Relaxed structures from a DFT study of Ga on Si's site near the interface of SiO2 on the polar faces of GaN

They can include metastable forms and reference structures, such as a clean host or a free molecule. Learned potentials proposed many of the starting structures, and made any amorphous part.

A periodic cell (Ga80H6N75O73Si32, net moment 1 μB), relaxed in HSE06:
266
Lattice="11.4786 0 0 -0.4415 11.4701 0 0.483 -0.349 25.1699" pbc="T T T"
N 2.31 8.862 0.442
N 8.462 7.221 0.507
N 4.597 11.126 0.612
N 9.385 4.197 0.702
N 6.251 4.891 0.747
N 3.228 5.744 0.717
N 0.124 6.492 0.719
N 5.415 8.022 0.694
N 10.714 9.575 0.829
N 1.893 0.47 0.853
N 10.315 1.202 0.912
N 7.2 1.937 0.905
N 1.013 3.478 0.853
N 7.722 10.364 0.851
N 4.113 2.731 0.969
Ga 4.077 9.36 1.221
Ga 8.017 5.446 1.26
Ga 1.886 7.074 1.264
Ga 10.258 7.747 1.253
Ga 7.201 8.558 1.327
Ga 1.033 10.099 1.318
Ga 6.76 0.124 1.39
Ga 3.721 0.893 1.357
Ga 8.979 2.445 1.438
Ga 2.767 4.005 1.435
Ga 11.127 4.751 1.362
Ga 5.001 6.212 1.372
Ga 0.567 1.713 1.501
Ga 5.881 3.196 1.527
Ga 9.458 10.9 1.493
N 1.9 7.051 3.247
N 10.253 7.779 3.242
N 4.093 9.322 3.22
N 6.753 0.125 3.348
N 3.68 0.894 3.335
N 11.148 4.728 3.318
N 8.06 5.501 3.251
N 4.987 6.26 3.312
N 7.191 8.54 3.279
N 1.024 10.074 3.28
N 0.585 1.681 3.421
N 8.952 2.443 3.39
N 5.868 3.195 3.439
N 2.768 3.981 3.368
N 9.419 10.85 3.416
Ga 3.216 5.773 3.944
Ga 0.122 6.526 3.9
Ga 8.508 7.264 3.931
Ga 5.414 8.053 3.92
Ga 2.35 8.819 3.927
Ga 10.744 9.544 3.941
Ga 1.914 0.38 3.965
Ga 10.289 1.174 4.02
Ga 7.191 1.904 4.008
Ga 4.083 2.683 4.002
Ga 1 3.478 3.995
Ga 9.376 4.246 3.959
Ga 6.318 5.001 3.975
Ga 7.637 10.319 3.967
Ga 4.545 11.082 3.959
N 1.899 0.377 5.919
N 7.174 1.91 5.944
N 0.997 3.457 5.926
N 9.373 4.242 5.909
N 6.307 4.997 5.921
N 3.227 5.756 5.889
N 0.128 6.516 5.872
N 8.506 7.27 5.893
N 5.423 8.046 5.892
N 2.353 8.822 5.889
N 10.748 9.551 5.893
N 7.636 10.319 5.922
N 4.547 11.084 5.922
N 10.287 1.16 5.966
N 4.077 2.687 5.953
Ga 8.941 2.449 6.529
Ga 5.858 3.212 6.549
Ga 11.149 4.725 6.527
Ga 1.907 7.032 6.498
Ga 10.272 7.783 6.527
Ga 9.417 10.814 6.535
Ga 6.755 0.122 6.564
Ga 3.656 0.885 6.558
Ga 0.596 1.666 6.562
Ga 2.75 3.988 6.553
Ga 8.055 5.503 6.585
Ga 4.983 6.263 6.559
Ga 7.189 8.54 6.557
Ga 4.111 9.308 6.569
Ga 1.017 10.074 6.565
N 1.928 7.032 8.426
N 6.767 0.126 8.524
N 3.656 0.881 8.514
N 0.607 1.651 8.518
N 8.921 2.446 8.456
N 5.844 3.216 8.496
N 2.716 3.993 8.495
N 11.141 4.698 8.473
N 4.986 6.252 8.518
N 10.264 7.78 8.48
N 7.197 8.542 8.519
N 4.126 9.309 8.549
N 1.017 10.077 8.537
N 9.438 10.799 8.484
N 8.034 5.495 8.551
Ga 10.266 1.163 9.005
Ga 0.16 6.504 8.993
Ga 7.165 1.938 9.116
Ga 4.05 2.714 9.058
Ga 9.374 4.208 9.124
Ga 2.329 8.783 9.134
Ga 7.68 10.325 9.149
Ga 4.559 11.116 9.141
Ga 1.911 0.379 9.217
Ga 0.974 3.439 9.188
Ga 6.263 4.971 9.229
Ga 3.214 5.758 9.168
Ga 8.512 7.271 9.182
Ga 5.457 8.006 9.177
Ga 10.75 9.527 9.189
N 10.209 1.187 10.882
N 3.989 2.741 10.943
N 0.222 6.498 10.86
N 7.123 1.946 11.067
N 9.353 4.191 11.074
N 3.225 5.751 11.091
N 2.362 8.79 11.082
N 7.749 10.346 11.09
N 1.946 0.387 11.248
N 0.893 3.4 11.207
N 6.216 4.939 11.24
N 8.506 7.258 11.162
N 5.472 8.021 11.173
N 10.79 9.461 11.216
N 4.568 11.122 11.171
Ga 4.12 9.301 11.457
Ga 8.909 2.402 11.629
Ga 11.111 4.822 11.604
Ga 10.348 7.579 11.644
Ga 6.835 0.143 11.704
Ga 3.745 1.03 11.725
Ga 0.432 1.53 11.717
Ga 5.715 3.108 11.718
Ga 9.555 10.897 11.66
Ga 2.71 3.984 11.778
Ga 8.012 5.445 11.761
Ga 1.893 6.987 11.775
Ga 7.243 8.603 11.829
Ga 4.915 6.254 11.942
Ga 1.078 10.035 11.913
O 10.623 6.019 13.047
O 11.101 0.283 13.061
O 4.881 2.062 13.213
H 2.722 3.949 13.307
H 1.683 6.926 13.291
O 7.147 0.167 13.473
O 8.84 2.002 13.505
O 8.17 5.332 13.55
O 7.113 8.973 13.597
O 1.462 9.753 13.654
O 4.839 6.398 13.765
Si 9.6 5.545 14.234
Si 7.127 10.367 14.417
Ga 9.992 0.724 14.485
Si 4.919 2.483 14.807
O 6.036 3.673 14.888
O 10.082 4.15 14.879
O 3.265 8.162 14.852
Si 2.389 9.517 14.93
O 8.621 10.726 14.929
O 3.474 10.736 14.966
Si 4.001 6.744 15.101
O 3.466 2.997 15.295
O 2.871 5.59 15.331
O 9.663 6.759 15.304
O 6.019 10.32 15.606
O 10.824 1.727 15.675
O 0.959 3.78 15.715
O 5.363 1.263 15.754
Si 2.507 4.141 15.934
Si 10.924 3.288 15.981
O 7.391 5.838 16.04
Si 4.683 11.146 15.971
Si 6.766 4.329 16.181
O 1.55 9.506 16.296
O 4.84 6.854 16.526
Si 8.55 6.921 16.456
O 8.213 8.496 16.645
O 7.87 3.293 16.725
O 10.531 9.885 16.847
O 5.615 4.495 17.31
Si 9.029 9.671 17.432
O 10.315 3.524 17.487
O 2.689 4.162 17.515
Si 0.514 9.581 17.505
O 4.245 10.83 17.49
O 8.106 10.985 17.656
Si 5.286 5.995 17.85
O 9.128 6.455 17.889
Si 8.807 3.247 18.056
O 0.526 8.164 18.309
O 0.957 10.786 18.512
O 6.613 6.481 18.688
O 8.615 1.836 18.802
Si 2.786 4.901 18.926
O 4.078 5.887 18.913
Si 4.905 -0.162 19.022
Si 8.037 0.337 18.97
O 9.375 9.22 18.965
O 6.447 0.289 19.137
O 8.296 4.374 19.114
Si 8.128 5.987 19.076
O 1.484 5.813 19.226
O 4.029 1.177 19.285
Si 1.001 7.309 19.602
Si 1.225 -0.125 20.029
O 2.955 3.679 19.951
O 4.052 10.061 20.001
O 1.666 1.421 20.235
O 2.269 8.075 20.242
Si 3.147 2.116 20.274
Si 9.454 10.115 20.315
O 8.185 11.107 20.312
O 10.728 11.099 20.441
O 8.604 6.635 20.465
O 11.241 7.139 20.653
Si 2.888 9.398 20.934
O 1.715 10.504 21.042
Si 9.778 7.382 21.291
O 9.494 8.969 21.441
O 3.949 2.192 21.673
O 5.362 0.054 22.344
O 3.255 8.947 22.46
Si 4.829 1.486 22.807
O 9.664 6.782 22.818
O 5.732 8.97 23.424
O 4.943 4.511 23.494
O 11.063 4.611 23.545
O 1.152 7.647 23.513
O 9.798 2.244 23.619
O 6.032 2.258 23.577
O 8.372 4.423 23.64
O 2.344 5.045 23.566
O 1.127 1.185 23.745
O 6.981 6.578 23.658
O 7.793 -0.235 23.825
O 4.276 6.93 23.813
Si 2.313 8.704 23.778
O 8.319 8.651 23.827
Ga 5.608 10.711 23.786
O 9.913 10.66 23.844
Ga 0.781 5.902 23.927
Si 8.534 7.067 23.937
O 1.661 10.201 23.879
O 3.704 1.036 23.954
Si 9.8 3.78 24.048
Ga 6.612 4.015 23.963
Ga 10.861 0.9 24.106
Si 3.79 5.396 24.09
Si 5.742 7.568 24.094
Si 2.321 0.279 24.264
Si 8.448 10.178 24.254
H 1.507 3.071 25.002
H 11.142 9.349 24.985
H 7.654 1.551 25.051
H 4.68 2.396 25.125

A periodic cell (Ga159H12N150O146Si65, charge +1), relaxed in HSE06:
532
Lattice="11.0371 11.4701 0 -11.9201 11.4701 0 0.483 -0.349 25.1699" pbc="T T T"
N 2.305 8.86 0.446
N -3.021 7.219 0.515
N -9.174 8.86 0.451
N -3.461 18.686 0.517
N -6.887 11.127 0.622
N 4.593 11.125 0.614
N -2.097 4.196 0.706
N 3.224 5.742 0.725
N 0.119 6.491 0.725
N -6.069 8.023 0.701
N 5.411 8.021 0.699
N -2.54 15.665 0.714
N 2.781 17.214 0.724
N -0.323 17.962 0.728
N -0.77 9.575 0.834
N -5.674 16.36 0.758
N 5.805 16.361 0.751
N -1.21 21.044 0.837
N -1.167 1.2 0.917
N 1.01 3.477 0.86
N -3.762 10.365 0.862
N 7.72 10.361 0.856
N -10.031 11.94 0.86
N 1.447 11.94 0.855
N -1.61 12.671 0.92
N -4.726 13.407 0.917
N 6.755 13.405 0.906
N 0.566 14.949 0.858
N -7.811 14.2 0.98
N 3.666 14.201 0.971
Ga -7.407 9.36 1.227
Ga 4.073 9.359 1.222
Ga -3.466 5.444 1.263
Ga 1.881 7.073 1.268
Ga -1.224 7.746 1.256
Ga -4.282 8.558 1.331
Ga 7.198 8.556 1.331
Ga -10.45 10.098 1.325
Ga 1.029 10.098 1.318
Ga -3.909 16.915 1.271
Ga 1.439 18.543 1.271
Ga -1.667 19.216 1.261
Ga -2.503 2.444 1.44
Ga 2.762 4.005 1.442
Ga -0.356 4.75 1.365
Ga 4.997 6.213 1.378
Ga -5.166 11.595 1.399
Ga 6.316 11.593 1.39
Ga -8.205 12.363 1.364
Ga 3.276 12.362 1.355
Ga -2.946 13.914 1.447
Ga 2.32 15.475 1.437
Ga -0.799 16.221 1.369
Ga 4.555 17.682 1.375
Ga 0.562 1.712 1.506
Ga -2.025 10.9 1.499
Ga 9.454 10.899 1.498
Ga 0.121 13.183 1.503
Ga -6.044 14.667 1.538
Ga 5.436 14.665 1.525
N -1.231 7.782 3.246
N -7.392 9.325 3.23
N 4.089 9.323 3.223
N -0.335 4.73 3.323
N -3.422 5.503 3.255
N 4.983 6.262 3.32
N 1.896 7.052 3.252
N -4.293 8.543 3.286
N 7.187 8.541 3.284
N 1.019 10.076 3.282
N 6.308 11.596 3.349
N -8.246 12.366 3.345
N 3.234 12.366 3.335
N -0.779 16.201 3.328
N -3.865 16.973 3.264
N 4.54 17.734 3.317
N 1.452 18.524 3.256
N -1.673 19.251 3.252
N 0.577 21.547 3.289
N 0.581 1.683 3.428
N 2.763 3.984 3.377
N -2.065 10.853 3.424
N 9.415 10.851 3.422
N -5.174 11.598 3.36
N 0.138 13.155 3.425
N -2.974 13.916 3.402
N 8.508 13.915 3.392
N 5.423 14.667 3.438
N 2.32 15.455 3.371
N -6.058 14.668 3.454
Ga 3.212 5.777 3.949
Ga 0.118 6.528 3.899
Ga -2.975 7.266 3.931
Ga -6.07 8.056 3.922
Ga 5.411 8.056 3.922
Ga -9.135 8.821 3.933
Ga 2.347 8.821 3.926
Ga -0.738 9.546 3.942
Ga 2.769 17.247 3.944
Ga -0.326 17.999 3.907
Ga -3.417 18.737 3.941
Ga -1.182 21.016 3.948
Ga -1.194 1.176 4.023
Ga 0.995 3.48 3.998
Ga -2.107 4.247 3.959
Ga -5.165 5.002 3.972
Ga -3.846 10.321 3.971
Ga 7.633 10.32 3.969
Ga -6.941 11.085 3.965
Ga 4.541 11.084 3.956
Ga -10.013 11.852 3.972
Ga 1.467 11.853 3.961
Ga -1.635 12.647 4.023
Ga -4.734 13.378 4.017
Ga 6.746 13.376 4.005
Ga -7.844 14.155 4.009
Ga 3.638 14.156 3.996
Ga 0.554 14.951 3.997
Ga -2.549 15.719 3.967
Ga -5.608 16.476 3.984
N 0.994 3.462 5.931
N -2.111 4.245 5.911
N 3.225 5.761 5.898
N 0.125 6.521 5.874
N -2.976 7.276 5.896
N 5.423 8.05 5.897
N -6.06 8.052 5.899
N -9.134 8.827 5.9
N 2.35 8.826 5.889
N -0.734 9.556 5.897
N -3.846 10.325 5.933
N 7.633 10.32 5.926
N -6.938 11.089 5.934
N 4.544 11.088 5.921
N -10.025 11.85 5.93
N 1.451 11.852 5.915
N 6.731 13.385 5.942
N 3.632 14.165 5.947
N 0.55 14.934 5.931
N -2.554 15.716 5.922
N -5.618 16.475 5.934
N 5.861 16.472 5.92
N 2.779 17.233 5.891
N -0.321 17.991 5.885
N -3.419 18.745 5.908
N -1.177 21.024 5.904
N -1.638 12.636 5.974
N 9.842 12.632 5.972
N -4.752 13.386 5.96
N -7.851 14.159 5.964
Ga -0.335 4.731 6.523
Ga 1.903 7.038 6.498
Ga -1.21 7.787 6.524
Ga -2.062 10.819 6.533
Ga 9.41 10.817 6.54
Ga 3.211 12.363 6.542
Ga -2.983 13.925 6.532
Ga 8.495 13.922 6.53
Ga -6.073 14.692 6.55
Ga 5.414 14.685 6.542
Ga 2.305 15.464 6.548
Ga -0.777 16.201 6.534
Ga 1.458 18.505 6.503
Ga -1.655 19.259 6.539
Ga 0.591 1.672 6.563
Ga 2.744 3.995 6.556
Ga -3.429 5.507 6.58
Ga 4.979 6.274 6.568
Ga -4.293 8.544 6.555
Ga 7.184 8.546 6.567
Ga -7.375 9.311 6.57
Ga 4.109 9.31 6.566
Ga 1.016 10.079 6.56
Ga -5.172 11.595 6.562
Ga 6.312 11.597 6.559
Ga -8.272 12.359 6.566
Ga 0.153 13.142 6.558
Ga -3.87 16.979 6.596
Ga 4.536 17.735 6.554
Ga 0.567 21.549 6.573
N 1.924 7.041 8.428
N 1.478 18.508 8.434
N 0.606 1.662 8.523
N 2.712 4.003 8.501
N -0.342 4.709 8.469
N -3.451 5.506 8.548
N 4.984 6.269 8.534
N -1.219 7.79 8.48
N 7.194 8.549 8.535
N -4.285 8.553 8.526
N 4.124 9.309 8.544
N 1.017 10.084 8.534
N -2.039 10.809 8.492
N 9.431 10.803 8.492
N -5.164 11.601 8.537
N 6.323 11.602 8.516
N -8.271 12.355 8.535
N 3.206 12.368 8.491
N 0.162 13.131 8.519
N -3.006 13.919 8.47
N 8.478 13.92 8.459
N -6.091 14.7 8.503
N 5.401 14.692 8.49
N 2.271 15.474 8.49
N -0.789 16.175 8.486
N 4.538 17.727 8.514
N -1.663 19.26 8.498
N -7.362 9.315 8.558
N -3.89 16.969 8.571
N 0.567 21.555 8.554
Ga 0.157 6.511 8.989
Ga -1.648 12.641 8.998
Ga 9.823 12.636 9.004
Ga 3.608 14.193 9.046
Ga -0.29 17.982 9.003
Ga -2.111 4.216 9.117
Ga 2.331 8.791 9.134
Ga -3.796 10.334 9.132
Ga -6.931 11.116 9.14
Ga 4.547 11.127 9.11
Ga -4.773 13.423 9.087
Ga 6.719 13.412 9.116
Ga -7.882 14.193 9.064
Ga -2.553 15.683 9.135
Ga 1.878 20.256 9.138
Ga 0.967 3.454 9.181
Ga 3.208 5.771 9.169
Ga -2.968 7.276 9.175
Ga -6.031 8.006 9.164
Ga 5.456 8.023 9.2
Ga -0.723 9.531 9.183
Ga 7.67 10.335 9.159
Ga -10.023 11.856 9.225
Ga 1.475 11.856 9.203
Ga 0.535 14.92 9.18
Ga 5.817 16.445 9.221
Ga -5.665 16.457 9.236
Ga 2.767 17.233 9.167
Ga -3.415 18.75 9.2
Ga -1.181 21.008 9.203
N 0.216 6.51 10.856
N 9.789 12.647 10.88
N -1.696 12.67 10.892
N 3.546 14.227 10.93
N -0.233 17.973 10.873
N -7.946 14.213 10.954
N -2.13 4.207 11.058
N 3.218 5.763 11.093
N 2.366 8.8 11.084
N -3.724 10.378 11.096
N 7.739 10.36 11.107
N 4.539 11.144 11.094
N -4.829 13.426 11.055
N 6.68 13.422 11.063
N -2.584 15.634 11.109
N 2.778 17.232 11.092
N 1.92 20.264 11.089
N 0.887 3.422 11.207
N -2.979 7.28 11.167
N -6.013 8.02 11.157
N 5.478 8.047 11.223
N -0.684 9.472 11.217
N -6.908 11.122 11.221
N 1.509 11.868 11.233
N 0.455 14.886 11.201
N 5.771 16.416 11.233
N -3.42 18.728 11.183
N -1.136 20.947 11.25
N -9.992 11.865 11.285
N -5.716 16.422 11.254
Ga -7.36 9.29 11.472
Ga 4.121 9.338 11.458
Ga -0.385 4.838 11.598
Ga -1.13 7.59 11.645
Ga -1.897 10.911 11.646
Ga -5.088 11.625 11.629
Ga -3.044 13.83 11.569
Ga 8.475 13.881 11.641
Ga -0.814 16.29 11.613
Ga 0.425 1.567 11.701
Ga -3.47 5.445 11.75
Ga 9.532 10.905 11.667
Ga 6.358 11.626 11.683
Ga -8.193 12.509 11.743
Ga 3.311 12.512 11.703
Ga 0.025 13.028 11.697
Ga -6.23 14.603 11.716
Ga 5.276 14.581 11.711
Ga -1.581 19.057 11.662
Ga 2.697 4.003 11.779
Ga 1.885 7.003 11.771
Ga -4.255 8.614 11.771
Ga 2.275 15.46 11.775
Ga -3.919 16.918 11.779
Ga 1.443 18.456 11.78
Ga 7.261 8.621 11.885
Ga 1.092 10.049 11.912
Ga 4.471 17.718 11.937
Ga 0.642 21.496 11.92
Ga 4.897 6.272 11.957
O -0.869 6.048 13.046
O -0.749 11.76 13.052
O -1.306 17.469 13.057
O 10.525 11.817 13.168
O -7.013 13.509 13.221
O 4.424 13.543 13.198
H 2.73 3.944 13.306
H 1.657 6.939 13.284
H 2.272 15.42 13.305
H 1.229 18.417 13.297
O 6.208 11.34 13.428
O -3.328 12.768 13.425
O 8.512 13.481 13.407
O -3.324 5.367 13.541
O -4.591 9.172 13.488
O -4.485 11.89 13.493
O -3.757 16.756 13.567
O 7.387 8.966 13.673
O -9.999 9.778 13.665
O 1.467 9.784 13.659
O 4.776 6.367 13.783
O 4.394 17.882 13.76
Si -1.903 5.605 14.234
Si 9.386 12.419 14.233
Si -2.32 16.968 14.237
Si 7.069 10.39 14.389
Si -4.278 10.382 14.465
Ga -1.778 12.024 14.533
O 8.505 11.14 14.717
Si 4.483 13.922 14.802
Si -7.015 13.98 14.805
O -1.836 15.542 14.824
O -8.225 8.149 14.873
O 3.175 8.105 14.878
Si -9.082 9.516 14.942
Si 2.382 9.508 14.939
O -2.758 10.558 14.891
O 5.601 15.115 14.885
O -5.894 15.162 14.869
O -1.4 4.273 14.97
O -7.971 10.724 14.97
O 3.534 10.658 14.968
Si 3.917 6.694 15.111
Si 3.55 18.194 15.101
O 2.771 5.542 15.322
O -1.883 6.859 15.262
O 3.033 14.437 15.303
O -8.472 14.459 15.283
O 2.425 17.031 15.313
O -2.245 18.152 15.334
O -0.898 1.706 15.443
O -5.412 10.49 15.576
O 0.932 3.566 15.669
O 6.103 10.287 15.699
O 4.936 12.696 15.737
O -1.143 13.151 15.704
O 0.517 15.188 15.69
O -6.58 12.777 15.778
Si -0.625 3.232 15.926
Si 2.437 4.084 15.923
Si 2.063 15.58 15.923
O -4.084 5.807 16.042
Si 4.727 11.103 15.976
Si -6.812 11.196 15.993
Si -1.003 14.724 15.965
O -4.57 17.336 16.039
Si -5.172 15.818 16.17
Si 6.325 15.767 16.181
O 1.521 9.552 16.293
O 1.123 21.002 16.309
O -6.637 6.825 16.52
O 4.766 6.8 16.527
Si -2.954 6.918 16.461
Si -3.378 18.385 16.453
O 8.259 8.506 16.616
O -3.326 8.487 16.693
O 7.428 14.732 16.727
O -4.052 14.786 16.693
O -0.975 9.857 16.861
O -1.383 21.344 16.857
O -6.323 15.939 17.302
O 5.171 15.933 17.306
O -1.155 3.352 17.465
O 2.589 4.138 17.505
Si -2.466 9.64 17.475
Si 0.5 9.576 17.515
Si 9.057 9.638 17.478
O -7.214 10.822 17.498
O 4.24 10.809 17.487
O -1.615 14.993 17.46
O 2.221 15.629 17.504
Si 0.079 21.045 17.516
O -3.379 10.968 17.656
O 8.137 10.954 17.672
Si 4.847 17.433 17.847
Si 5.244 5.962 17.853
O -2.336 6.441 17.872
O -2.835 17.931 17.9
Si -3.126 14.722 18.034
Si -2.675 3.186 18.057
O 0.528 8.155 18.305
O 0.096 19.621 18.304
O -10.53 10.777 18.529
O 0.92 10.784 18.524
O -4.851 6.439 18.675
O 6.568 6.455 18.695
O -3.318 13.302 18.764
O 8.14 13.27 18.83
Si 2.731 4.87 18.92
O 4.032 5.84 18.905
Si 2.339 16.354 18.921
O 3.637 17.334 18.906
O -2.11 9.208 18.999
O 9.397 9.181 18.998
Si -7.017 11.294 19.044
Si 4.455 11.276 19.022
Si -3.888 11.806 18.969
Si 7.589 11.762 18.983
O -3.132 4.349 19.098
Si -3.33 5.959 19.066
O 6.002 11.707 19.137
O -5.476 11.754 19.144
O -3.643 15.834 19.101
Si -3.83 17.448 19.084
O 1.442 5.793 19.233
O 1.041 17.268 19.23
O -7.907 12.624 19.294
O 3.585 12.618 19.29
Si 0.988 7.299 19.607
Si 0.553 18.762 19.605
O 2.923 3.651 19.938
O 2.513 15.125 19.933
O -7.43 10.038 20.005
O 4.042 10.03 20
Si 0.775 11.333 20.049
Si -10.702 11.327 20.052
O 2.266 8.048 20.243
O 1.655 1.402 20.259
Si -2.035 10.115 20.346
Si 9.454 10.088 20.347
O -3.294 11.118 20.312
O 8.176 11.064 20.327
O 1.225 12.875 20.251
Si -8.786 13.568 20.287
Si 2.709 13.567 20.276
O 1.817 19.529 20.251
O -2.869 6.617 20.454
O -0.758 11.09 20.477
O 10.722 11.078 20.466
O -3.343 18.089 20.473
O -0.698 18.588 20.642
O -0.251 7.157 20.659
Si -8.595 9.378 20.945
Si 2.882 9.373 20.939
O 1.708 10.476 21.043
O -9.763 10.487 21.054
Si -1.716 7.377 21.299
Si -2.156 18.824 21.297
O -2.019 8.962 21.463
O -2.43 20.412 21.467
O -7.969 13.662 21.673
O 3.514 13.66 21.67
O -6.567 11.522 22.35
O 4.915 11.519 22.348
O -8.226 8.931 22.468
O 3.249 8.928 22.463
O -1.83 6.774 22.821
Si -7.094 12.956 22.814
Si 4.387 12.953 22.81
O -2.266 18.227 22.823
O -5.753 8.97 23.43
O 5.731 8.964 23.426
O 4.937 4.502 23.504
O -0.421 4.612 23.548
O 1.141 7.646 23.521
O 4.495 15.977 23.501
O 0.702 19.116 23.523
O -1.684 2.242 23.624
O -3.111 4.422 23.645
O 2.339 5.042 23.572
O -5.889 13.725 23.583
O -2.131 13.711 23.63
O 5.59 13.725 23.579
O -0.858 16.074 23.559
O 1.897 16.514 23.571
O 1.123 1.18 23.75
O -4.506 6.576 23.665
O 6.975 6.57 23.666
O 0.679 12.651 23.748
O -3.552 15.892 23.653
O 4.273 6.925 23.82
O -3.167 8.647 23.843
O 8.322 8.64 23.837
Si 2.306 8.7 23.783
Ga -5.877 10.71 23.793
Ga 5.606 10.705 23.787
O 9.911 10.655 23.847
O -4.134 11.233 23.832
O 7.35 11.226 23.826
O 3.829 18.399 23.822
Si 1.867 20.169 23.788
Ga 0.777 5.899 23.933
Si -2.954 7.063 23.946
O -9.813 10.199 23.885
O 1.663 10.199 23.881
O -1.573 10.658 23.851
Ga 0.334 17.369 23.936
Si -3.391 18.525 23.945
O -8.222 12.511 23.96
O 3.256 12.509 23.954
Ga -5.313 15.483 23.973
Ga 6.165 15.483 23.966
Ga -0.623 0.897 24.11
Si -1.682 3.779 24.051
Si 3.785 5.392 24.098
Si -5.743 7.568 24.101
Si 5.739 7.564 24.099
Ga -1.065 12.368 24.113
Si -2.124 15.247 24.059
Si 3.343 16.865 24.096
Si -3.037 10.176 24.264
Si 8.446 10.17 24.258
Si -9.602 11.748 24.27
Si 1.875 11.748 24.266
H 1.504 3.07 25.009
H -0.345 9.35 24.989
H 1.057 14.545 25.007
H -0.782 20.816 24.992
H -4.273 13.023 25.063
H 7.21 13.021 25.051
H -7.244 13.866 25.136
H 4.23 13.868 25.127
